crystal; space group; case; functional; step relaxation energy per period (unrelaxed minus relaxed) [meV]; total coordination deficit per step period relative to the terraces (r_cut = 2.94 Å); step-edge repeat length [angstrom]; height of the surface step [angstrom]
cobalt metal (Co); Fm-3m; {100}-microfaceted close-packed step (A step) on the (111) surface, vicinal model: unreconstructed (112), single-height steps, terrace width = 5.7 Å; PBEsol; 28; 2; 2.45; 2.00